Sr incorporated on the Rb sublattice in CN₅O₂Rb (space group P1) (1 out of 4) was studied in DFT-r2SCAN, where its net spin moment of the cell equals 1 μB and its largest spin moment on one atom equals 0.196 μB.

Within DFT-r2SCAN, Hf4Ti2PdSb (space group Pm) is found to have an energy of formation of -0.31 eV/atom.

Ni incorporated on the Cu sublattice (site 2 of 2) in BiCuO₂ (space group P-1) (1 out of 6) was studied in GAM, where its net spin moment of the cell equals 1 μB and its largest spin moment on one atom equals 0.889 μB.

Within HISS+SOC, the (11-20) surface plane of BaF₆Ni (space group R-3m) (film thickness 7.3 Å) is found to have a computed band gap of 5.12 eV.

Cu₂NiSn₄ (space group C2/m) was studied in DFT-PBEsol (remark: without LO-TO splitting), where its top optical phonon equals 234 cm-1.

The (11-20) surface of CoPdSi4 (space group R-3m) (5.8 Å film) was studied in optB88-vdW (remark: doubtful: the cell's symmetry or starting geometry may have kept it from a lower structure), where its density of states within about 0.2 eV of the Fermi level equals 0.515 states/eV per atom.

Within DFT-PBEsol, the (010) surface plane of Ga₂Pd₆Sc (space group C2/m) (film thickness 6.7 Å) is found to have a density of states within about 0.2 eV of the Fermi level of 0.444 states/eV per atom.

Ni₉Ti₂Zr₄ (space group Cm) was studied in MACE-MPA-0 (machine-learned potential), where its volume equals 14.4 Å³/atom.

The (100) surface plane of SbScY (space group P4/nmm) (film thickness 6.4 Å) was studied in r2SCAN+SOC, where its surface energy equals 1.23 J/m2.

Within DFT-PBEsol, Al₄CoNi₂ (space group R-3m) is found to have a density of states within about 0.4 eV of the Fermi level of 0.284 states/eV per atom.

Within DFT-r2SCAN, Cu incorporated on the Pd sublattice (5-fold site) in MgPd₄Sn₂ (space group R-3m) (1 out of 16) is found to have a lattice constant a of 4.456 Å, a lattice constant c of 21.87 Å, a mean distance from the doped site to its 5 nearest neighbours of 2.688 Å and a change in volume per atom of -0.299 %.

Within M06-SX, Hf incorporated on the Sn sublattice in Cu₂MgSnTe₄ (space group I-42m) (1 out of 4) is found to have a computed widest gap near the Fermi level of 1.391 eV and a computed gap between filled and empty levels of 1.391 eV.

Neutral He in an interstitial position in X2-O₅Sc₂Si (space group C2/c) (32-atom cell, chemical potentials of the pure elements) was studied in DFT-PBEsol, where its defect formation energy equals 0.71 eV.

Within DFT-PBEsol, C₄Ti₂VW (space group R3m) is found to have a volume of 9.7 Å³/atom.

Within DFT-HSE06, AgCaPd (space group Imma) is found to have a volume of 20.6 Å³/atom.

A neutral S vacancy (site 5 of 5) in TaW3S5Se3 (space group Pm) (24-atom cell) was studied in r2SCAN+D3(BJ), where its mean outward shift of the defect site's first shell of neighbours equals -0.092 Å and its largest shift of a host atom equals 0.129 Å.

Within DFT-HSE06, the (11-20) surface of K4MgCdSn2 (space group P-6m2) (5.2 Å film) is found to have an ionization energy of 2.65 eV.

Within TM, GePdY₂ (space group Amm2) is found to have a density of states within about 0.2 eV of the Fermi level of 0.550 states/eV per atom and a mean Fermi velocity of 3.248 10⁵ m/s.

Within rVV10, Y incorporated on the Zr sublattice in Cu₂HfSn₄Zr (space group P4mm) (1 out of 4) (remark: doubtful: it includes the strain energy of another functional's geometry) is found to have a substitution energy of -0.62 eV.

The (100) surface of FrCuO (space group Cmcm) (15.2 Å film) was studied in DFT (LDA) (remark: doubtful: it includes the strain energy of another functional's geometry), where its surface energy equals 0.26 J/m2.

Within PET-OMat-S (machine-learned potential), Al₃Ga₂IrSc₃ (space group P-62m) is found to have a volume of 17.8 Å³/atom.

The (001) surface plane of CoIr (space group I4₁/amd) (film thickness 9.3 Å) was studied in DFT-HSE06, where its net moment equals 1.16 μB/atom.

Within SOGGA, Zr incorporated on the Y sublattice in LaO₃Y (space group R-3) (1 out of 6) is found to have a net spin moment of the cell of 0.956 μB and a largest spin moment on one atom of 0.129 μB.

Within DFT-PBEsol, Y6NiSi2 (space group P-62m) is found to have a bulk modulus of 68 GPa.

Within rVV10, a freestanding sheet of Hf₂NbTe₆ (space group C2/m) (layer number N = 1) is found to have a work function of 4.78 eV.

A neutral Ni-on-Cu antisite in Al₂CuNi₂ (space group R3m) (35-atom cell, chemical potentials of the pure elements) was studied in DFT-PBEsol, where its defect formation energy equals -0.24 eV.

Within DFT (LDA), a neutral vacancy on the Ge sublattice (site 1 of 2) in CGe₃Si₄ (space group P-4m2) (64-atom cell, chemical potentials of the pure elements) (remark: doubtful: it includes the strain energy of another functional's geometry) is found to have a defect formation energy of 2.17 eV.

A sheet of Ca2In2S5 (space group P-3m1) (2 layers) was studied in HSE06+D3, where its ionization energy equals 6.24 eV.

Hf₂N₃Sc (space group P-3m1) was studied in optB86b-vdW (remark: doubtful: it includes the strain energy of another functional's geometry), where its energy of formation equals -2.10 eV/atom.

Within DFT-PBEsol, a neutral vacancy on the In sublattice (site 2 of 4) in In₄N₃P (space group P3m1) (32-atom host supercell) is found to have a density of states within about 0.4 eV of the Fermi level of 0.243 states/eV per atom.

A sheet of HgPF6Br was studied in DFT-PBEsol (remark: doubtful), where its ionization energy equals 9.85 eV.

A neutral vacancy on the Pt sublattice (next to 4 Ni and 8 Pt) in FeNiPt₂ (space group P4mm) (32-atom host supercell) was studied in DFT-r2SCAN, where its density of states within about 0.4 eV of the Fermi level equals 0.827 states/eV per atom, its spin polarisation near the Fermi level equals -50.39 %, its net spin moment of the cell equals 36.62 μB and its largest spin moment on one atom equals 3.332 μB.